Computed values

compound & space group & case & method & result \\
\hline
H1 K1 O3 V1 & Pm & - & r2SCAN+rVV10 & heat of formation -2.0 eV per atom \\
Cs2 Cu1 H6 Na1 & I4/mmm & - & AFQMC on cohesion (against r2SCAN) & change in cohesive energy on going from DFT to auxiliary-field QMC -0.05 eV per atom \\
Cl4 Hg1 Pb1 & I4$_{1}$/a & - & HSE06+D3 & V/N 27 Å^3/atom \\
Fe3 Na2 O5 & P$\bar{3}$m1 & - & r2SCAN+U & crystallographic density D$_{x}$ 4.50 g/cm3; energy relative to competing phases 31 meV per atom; D(E$_{F}$) 0.09 per eV per atom \\
O6 Ru2 Sr1 & R32 & - & r2SCAN meta-GGA & V/N 12 Å^3/atom \\
Na2TaNbO6 & R3 & start: r²SCAN & GW (G0W0 from r2SCAN) & theoretical VBM–CBM gap 6.6 eV \\
Ag1 Bi1 Se3 Sn1 & P3m1 & - & HSEsol & net magnetic moment μ 0.0 Bohr magnetons per atom \\
AgMn(CO3)2 & P-1 & - & r2SCAN+U & crystallographic density D$_{x}$ 4.30 g/cm3; energy relative to competing phases -3 meV per atom \\